DFT results

We ran ωB97M-V//r2SCAN+rVV10 on the etch step (*NH)(*O)2SiF + HF(g) + NH3(g) → (*O)2SiF2···*NH2 + NH3(g) (HF adding across the Si-N back bond, with NH3 as the proton's relay; NH in place of one of the site's O neighbours) on α-cristobalite SiO2(101) with 4.9 single Si-OH groups per nm² (periodic surface cell, 1.63 nm² in area) (remark: not checked against measurements; a proton is already shared or passed in the adsorbed state) and found that its ΔEco-ads of the two molecules prior to reaction (negative means binding) is -1.37 eV.
When the etch step (*N)2(*NH)SiF + HF(g) + NH3(g) → (*N)(*NH)SiF2 + *NH + NH3(g) (HF breaking the Si-N back bond (to *N), with NH3 as the proton's relay) on β-Si3N4(0001) surface with 6.0 F atoms and 6.0 NH groups per nm² (simulation box with 1.50 nm² in-plane area) is calculated with RPBE//r2SCAN+rVV10 (remark: not checked against measurements), the pre-reaction coadsorption energy of the two molecules (negative values indicate binding) is -0.55 eV.